compound, space group, theory, result
Dy3Ag4Sn4, Immm, r2SCAN meta-GGA, average partial charge on dysprosium by Bader partitioning 1.56 e; average partial charge on silver by Bader partitioning -0.51 e; average partial charge on tin by Bader partitioning -0.66 e
AlPt2Ca, Pmmn, r2SCAN meta-GGA, average partial charge on calcium by Bader partitioning 1.46 e; average partial charge on platinum by Bader partitioning -1.72 e; average partial charge on aluminum by Bader partitioning 1.98 e
Ni9MnSc2, P4/mmm, r2SCAN meta-GGA, average partial charge on scandium by Bader partitioning 1.50 e; average partial charge on manganese by Bader partitioning 0.68 e; average partial charge on nickel by Bader partitioning -0.41 e
Ba3In8Sn3, Immm, r2SCAN meta-GGA, average partial charge on barium by Bader partitioning 1.21 e; average partial charge on indium by Bader partitioning -0.31 e; average partial charge on tin by Bader partitioning -0.38 e
Al(HPO4)(H2PO4)·4H2O, P21, r2SCAN+rVV10, average partial charge on aluminum by Bader partitioning 2.63 e; average partial charge on hydrogen by Bader partitioning 0.65 e; average partial charge on phosphorus by Bader partitioning 3.89 e; average partial charge on oxygen by Bader partitioning -1.47 e
InZn4Au5, P4/mmm, r2SCAN meta-GGA, average partial charge on gold by Bader partitioning -0.63 e; average partial charge on zinc by Bader partitioning 0.63 e; average partial charge on indium by Bader partitioning 0.62 e
In5AuRh4, P4/mmm, r2SCAN meta-GGA, average partial charge on rhodium by Bader partitioning -0.70 e; average partial charge on gold by Bader partitioning -0.71 e; average partial charge on indium by Bader partitioning 0.70 e
Zn4PdLa2Ge3, P-4m2, r2SCAN meta-GGA, average partial charge on lanthanum by Bader partitioning 1.52 e; average partial charge on palladium by Bader partitioning -0.84 e; average partial charge on zinc by Bader partitioning 0.07 e; average partial charge on germanium by Bader partitioning -0.83 e
C6H6MnO6S, Pnma, r2SCAN+rVV10, average partial charge on manganese by Bader partitioning 1.62 e; average partial charge on hydrogen by Bader partitioning 0.46 e; average partial charge on carbon by Bader partitioning 0.49 e; average partial charge on oxygen by Bader partitioning -1.28 e; average partial charge on sulfur by Bader partitioning 0.38 e
SnScLa2C, P4/mmm, r2SCAN meta-GGA, average partial charge on lanthanum by Bader partitioning 1.37 e; average partial charge on scandium by Bader partitioning 1.46 e; average partial charge on tin by Bader partitioning -2.01 e; average partial charge on carbon by Bader partitioning -2.18 e
AlTeI, C2/m, r2SCAN+rVV10, average partial charge on aluminum by Bader partitioning 2.05 e; average partial charge on tellurium by Bader partitioning -1.31 e; average partial charge on iodine by Bader partitioning -0.73 e
SnGe2O6, C2/c, r2SCAN meta-GGA, average partial charge on tin by Bader partitioning 2.64 e; average partial charge on germanium by Bader partitioning 2.55 e; average partial charge on oxygen by Bader partitioning -1.29 e
Zn2MgLaGe2, P-3m1, r2SCAN meta-GGA, average partial charge on lanthanum by Bader partitioning 1.45 e; average partial charge on magnesium by Bader partitioning 1.56 e; average partial charge on zinc by Bader partitioning -0.21 e; average partial charge on germanium by Bader partitioning -1.30 e
Pu3Li4AsS8, R-3m, r2SCAN meta-GGA, average partial charge on lithium by Bader partitioning 0.91 e; average partial charge on plutonium by Bader partitioning 1.79 e; average partial charge on arsenic by Bader partitioning 0.94 e; average partial charge on sulfur by Bader partitioning -1.24 e
InCuRhTi, F-43m, r2SCAN meta-GGA, average partial charge on titanium by Bader partitioning 1.43 e; average partial charge on rhodium by Bader partitioning -1.31 e; average partial charge on copper by Bader partitioning -0.38 e; average partial charge on indium by Bader partitioning 0.27 e
PtCa6Sr2, Fm-3m, r2SCAN meta-GGA, average partial charge on strontium by Bader partitioning 0.75 e; average partial charge on calcium by Bader partitioning 0.32 e; average partial charge on platinum by Bader partitioning -3.45 e
Sc2SnP, Cmcm, r2SCAN meta-GGA, average partial charge on scandium by Bader partitioning 1.58 e; average partial charge on tin by Bader partitioning -1.31 e; average partial charge on phosphorus by Bader partitioning -1.85 e
Ti2CTe, R3m, r2SCAN meta-GGA, average partial charge on titanium by Bader partitioning 1.52 e; average partial charge on carbon by Bader partitioning -2.09 e; average partial charge on tellurium by Bader partitioning -0.94 e
Hf2MnNa2Te6, C2/m, r2SCAN+rVV10, average partial charge on sodium by Bader partitioning 0.85 e; average partial charge on manganese by Bader partitioning 1.04 e; average partial charge on hafnium by Bader partitioning 1.89 e; average partial charge on tellurium by Bader partitioning -1.08 e
C10H8Cl2O3, Cc, r2SCAN+rVV10, average partial charge on carbon by Bader partitioning 0.28 e; average partial charge on hydrogen by Bader partitioning 0.16 e; average partial charge on oxygen by Bader partitioning -1.20 e; average partial charge on chlorine by Bader partitioning -0.23 e
SrAg2F8, I-4, r2SCAN meta-GGA, average partial charge on silver by Bader partitioning 1.53 e; average partial charge on strontium by Bader partitioning 1.77 e; average partial charge on fluorine by Bader partitioning -0.61 e
Tl2MnBr3F, Immm, r2SCAN+U+rVV10, average partial charge on thallium by Bader partitioning 0.69 e; average partial charge on manganese by Bader partitioning 1.49 e; average partial charge on bromine by Bader partitioning -0.68 e; average partial charge on fluorine by Bader partitioning -0.83 e
InMnCuTe3, Cm, r2SCAN+rVV10, average partial charge on copper by Bader partitioning 0.22 e; average partial charge on manganese by Bader partitioning 0.94 e; average partial charge on indium by Bader partitioning 0.81 e; average partial charge on tellurium by Bader partitioning -0.66 e
RbK2SbCl6, R3, r2SCAN+rVV10, average partial charge on rubidium by Bader partitioning 0.87 e; average partial charge on potassium by Bader partitioning 0.87 e; average partial charge on antimony by Bader partitioning 1.72 e; average partial charge on chlorine by Bader partitioning -0.72 e